Computed values

r2SCAN+rVV10 gives a slab model of the tetragonal HfO2 (101) surface (P42/nmc, free-standing, 6 cation layers) (indexed on a 3.6 × 3.6 × 5.2 Å cell, bare, doped with 1 Ta for Hf and 1 N for O per 45 Å² cell, dopants in the outermost cation layer) (remark: not checked against measurements; the doped film is only metastable) a solution energy (taking up monoclinic TaON and giving off monoclinic HfO2) of 0.339 eV per Ta and a change on doping in the vacuum-level step (face near the dopants minus far face) of 0.07 eV.